Simulation summary

When lithium vanadium oxide (Li$_{2}$V$_{4}$O$_{11}$) [C2/m] is calculated with DFT (PBE) (remark: doubtful), the CBM effective mass is 1.40 mₑ.

We ran PBE+D3 on Sn$_{3}$SSe$_{5}$ [R3] (+1.5% biaxial strain in the (0001) plane, other dimensions held) (remark: doubtful) and found that its CBM effective mass is 0.09 mₑ.

When In2AlP2As [Imm2] (-2% uniaxial strain along [010]) is calculated with DFT (PBE), the CBM effective mass is 0.09 mₑ.

When CuSn3O4 [Fmm2] is calculated with r2SCAN+rVV10 (remark: doubtful), the CBM effective mass is 1.55 mₑ.

We ran r2SCAN meta-GGA on HfZr$_{2}$GeO$_{8}$ [Amm2] and found that its CBM effective mass is 0.64 mₑ.

We ran DFT-LDA on lead zinc sulfide (PbZnS$_{2}$) [P3m1] and found that its CBM effective mass is 0.38 mₑ.

We ran r2SCAN+D3(BJ) on K2CdF2Br2 [P4/mmm] (on the lattice of K2CdF2I2) and found that its CBM effective mass is 0.52 mₑ.

When yttrium gallium nitride (YGaN$_{2}$) [R$\bar{3}$m] is calculated with WC, the CBM effective mass is 0.40 mₑ.

When wurtzite CdS is calculated with DFT (PBEsol), the CBM effective mass is 0.12 mₑ. Experiment gives it an electron mass of 0.21 m_e (hexagonal).

We ran DFT (PBE) on gamma-Li3AsO4 [Pnma] (-0.75% biaxial strain in the (001) plane) (remark: doubtful: the differences between the cells may be largely numerical noise or rounding) and found that its CBM effective mass is 0.63 mₑ.

When niobium oxide (Nb$_{2}$O$_{5}$) [Pmm2] is calculated with DFT (PBEsol), the CBM effective mass is 0.56 mₑ. Measurements on Nb2O5 (phase not stated) find an electron mass of 3 m_e (density-of-states).

When a nanosheet of ordered WSe$_{1.5}$S$_{0.5}$ (+1% biaxial strain in its plane) is calculated with DFT (PBE), the CBM effective mass is 0.32 mₑ.

We ran mBJ on lithium gold copper antimonide (Li$_{4}$AuCuSb$_{2}$) [R3m] (remark: doubtful) and found that its CBM effective mass is 0.21 mₑ.

We ran DFT (PBEsol) on Ti2Si3C5 [P3m1] (remark: doubtful) and found that its CBM effective mass is 0.91 mₑ.

When Cd4S3Se [R3m] (+1% biaxial strain in the (0001) plane) is calculated with PBE+D3(BJ), the CBM effective mass is 0.09 mₑ.

When Ag2TaNbO6 [R3] is calculated with DFT (PBE), the CBM effective mass is 0.61 mₑ.

We ran DFT (PBE) on Ga7Te10 [R32] (+2% biaxial strain in the (0001) plane, other dimensions held) and found that its CBM effective mass is 0.96 mₑ.

When α-quartz SiO$_{2}$ [P3$_{1}$21] (+2.4% biaxial strain in the (0001) plane, other dimensions held) is calculated with r2SCAN meta-GGA, the CBM effective mass is 0.51 mₑ. Experimentally, SiO2 (amorphous) has an electron mass of 0.5 m_e (film, tunnelling effective mass, thermally grown thin oxide, Fowler-Nordheim tunnelling).

When ordered WS$_{1.25}$Se$_{0.75}$ [Pm] is calculated with r2SCAN+D3(BJ) (remark: doubtful), the CBM effective mass is 0.51 mₑ.

We ran DFT (PBE) on NaCuO [P4/mmm] and found that its CBM effective mass is 0.54 mₑ.

We ran DFT-LDA on ordered CuGa$_{0.5}$Al$_{0.5}$O$_{2}$ [P$\bar{3}$m1] and found that its CBM effective mass is 0.52 mₑ.

When cesium rubidium iodide (Cs$_{2}$RbI$_{3}$) [I4/mmm] is calculated with WC, the CBM effective mass is 0.34 mₑ.

We ran DFT (PBE) on Ga$_{2}$B$_{3}$N$_{3}$P$_{2}$ [Cm] and found that its CBM effective mass is 0.41 mₑ.

When HgZnPI [Pmm2] (-1% biaxial strain in the (001) plane) is calculated with DFT (PBEsol), the CBM effective mass is 0.15 mₑ.

When CaFCl [P63/mmc] (+0.75% uniaxial strain along [1-100]) is calculated with PBE+D3, the CBM effective mass is 0.55 mₑ.

When cadmium beryllium selenide (Cd$_{2}$BeSe$_{3}$) [P3m1] is calculated with DFT-LDA, the CBM effective mass is 0.10 mₑ.

When magnesium titanium tin oxide (Mg$_{2}$TiSn$_{3}$O$_{10}$) [Cm] (+2.25% biaxial strain in the (001) plane, other dimensions held) is calculated with DFT-LDA, the CBM effective mass is 0.42 mₑ.

When indium aluminum oxide (InAlO$_{3}$) [R$\bar{3}$c] is calculated with DFT-LDA, the CBM effective mass is 0.28 mₑ.

We ran DFT (PBE) on Y2ScAlO6 [P4/mmm] and found that its CBM effective mass is 0.51 mₑ.

We ran DFT-LDA on a nanosheet of molybdenum sulfide (MoS$_{2}$) (+1.5% biaxial strain in its plane) and found that its CBM effective mass is 0.41 mₑ.

We ran DFT (PBEsol) on Sn2BiTaO6 [R-3] and found that its CBM effective mass is 1.12 mₑ.

We ran DFT-LDA on GaNO$_{4}$ [I$\bar{4}$] and found that its CBM effective mass is 0.56 mₑ.